First-principles data

Crystal  Space group  System  Functional  Remark  Result
ScAuSnS<sub>2</sub>Se  #63  (010) surface plane, t<sub>film</sub> = 7.0 Å  HSE06  -  mean distance to the nearest neighbour 2.488 Å; distance between the film's outermost nuclei 5.435 Å; shortest distance between two atoms 2.321 Å
Ti<sub>2</sub>VGe<sub>2</sub>  #127  -  SevenNet-0 (machine-learned potential)  -  bulk modulus 127 GPa
Na<sub>2</sub>PtS<sub>2</sub>  #71  (100) surface plane, t<sub>film</sub> = 10.6 Å  MACE-MPA-0+D3(BJ) (machine-learned potential)  -  surface energy 1.45 J/m2
Ta<sub>2</sub>RuFe<sub>3</sub>  #194  (10-10) surface plane, t<sub>film</sub> = 4.1 Å  MACE-MPA-0 (machine-learned potential)  -  surface energy 2.63 J/m2
Sr3IrN3  P63/m  C substituting for N, 1 in 12  HSE06  -  substitution energy 1.28 eV
Sn4S2OSe3Te2  Pm  -  LDA  -  calculated band gap 0.00 eV
ScIBr  #11  -  r²SCAN+D3(BJ)  -  bulk modulus 20 GPa
TaNbWMo  Cmm2  -  AM05  -  density of states within about 0.4 eV of the Fermi level 0.705 states/eV per atom
BSe  -  C replacing B in a sheet, 1/32 substitution  r²SCAN+D3(BJ)-ATM  doubtful: the moment doesn't fit the electron count, so bands are partly filled on this k-mesh  net spin moment of the cell 0.500 μB; largest spin moment on one atom 0.093 μB
V<sub>8</sub>W  #139  (101) surface plane, t<sub>film</sub> = 11.3 Å  WC  -  work function 3.40 eV
TaMn<sub>2</sub>Co<sub>3</sub>  #65  -  r²SCAN  -  lowest optical phonon at the zone centre (negative if imaginary) 121.4 cm⁻¹
CaMn<sub>7</sub>O<sub>12</sub>  #204  -  r²SCAN  not the ground state  lattice constant a 7.358 Å
Au3SbBi2  -  (100) film, about 14 Å thick ({11-20} on the underlying hexagonal axes), with As for the outermost Bi  PBEsol  -  work function 4.82 eV
V<sub>6</sub>Au  #148  (10-10) surface plane, t<sub>film</sub> = 6.4 Å  PBEsol  -  density of states within about 0.2 eV of the Fermi level 1.253 states/eV per atom
Sn<sub>6</sub>GeSi<sub>5</sub>  #6  Ga replacing Si (site 3 of 5), 1/10 substitution  PBEsol  -  substitution energy -0.16 eV
Mg2SiO4  Cmc21  Au substituting for Si, 1 in 10  MVS  -  net spin moment of the cell 1.021 μB; largest spin moment on one atom 0.485 μB
YHBrI  P63mc  Se substituting for Br, 1 in 8  SCAN+rVV10  doubtful  net spin moment of the cell 0.997 μB; largest spin moment on one atom 0.337 μB
Ti<sub>4</sub>CuZn  #123  -  optPBE-vdW  -  calculated band gap 0.00 eV
Pd8InGa2  Immm  (001) surface, 12.1 Å film  HSE06  -  calculated band gap 0.00 eV
Ba2Cd  I4/mmm  (110) surface, 14.8 Å film  PBEsol  -  surface energy 0.42 J/m2
TiAu2Cu  P4/mmm  (110) surface, 4.2 Å film  LDA+SOC  -  density of states within about 0.2 eV of the Fermi level 0.849 states/eV per atom; largest orbital moment on one atom, in size 0.028 μB
In<sub>3</sub>GaAl<sub>4</sub>P<sub>8</sub>  #156  -  LDA  -  calculated widest gap near the Fermi level 0.728 eV; calculated gap between filled and empty levels 0.728 eV
Ta<sub>10</sub>Ge<sub>7</sub>  #162  (10-11) surface plane, t<sub>film</sub> = 8.4 Å  HSE06  -  work function 3.95 eV
Ti<sub>4</sub>NbMo<sub>3</sub>C<sub>4</sub>  #160  neutral Nb antisite on the Ti site (site 2 of 2), calculated in a cell of 24 atoms  HSE06  -  density of states within about 0.4 eV of the Fermi level 0.536 states/eV per atom
RuRh<sub>4</sub>Al<sub>5</sub>  #123  (110) surface plane, t<sub>film</sub> = 8.4 Å  LDA  -  work function 5.05 eV
Ag<sub>3</sub>Sn<sub>4</sub>  #12  (001) surface plane, t<sub>film</sub> = 5.5 Å  HSE12s  doubtful: it includes the strain energy of another functional's geometry  surface energy 0.57 J/m2
Cs<sub>2</sub>TlMnCl<sub>6</sub>  #225  -  r²SCAN  -  density of states within about 0.2 eV of the Fermi level 0.207 states/eV per atom; spin polarisation near the Fermi level 100 %; largest spin moment on one atom 4.048 μB
BaAg<sub>2</sub>SnS<sub>3</sub>Se  #1  Mn replacing Ag (site 2 of 2), 1/8 substitution  r²SCAN  -  net spin moment of the cell 4 μB; largest spin moment on one atom 4.194 μB
K<sub>2</sub>Li<sub>3</sub>I<sub>5</sub>  #12  Zn replacing Li (4-fold site), 1/9 substitution  HSE06  -  lattice constant a 15.74 Å; lattice constant b 4.611 Å; lattice constant c 11.26 Å; mean distance from the doped site to its 4 nearest neighbours 2.947 Å; change in volume per atom 1.767 %
Ti<sub>5</sub>C<sub>3</sub>P<sub>2</sub>  #166  neutral C vacancy (site 1 of 2), 40-atom supercell, referenced to the pure elements  PET-OMAD-S (machine-learned potential)  -  defect formation energy 2.60 eV
Hf<sub>2</sub>NiGeSi  #12  (010) surface plane, t<sub>film</sub> = 7.7 Å  HISS  doubtful: it includes the strain energy of another functional's geometry  surface energy 2.55 J/m2
HfTaSSe3  P3m1  -  r²SCAN  -  density of states within about 0.4 eV of the Fermi level 0.345 states/eV per atom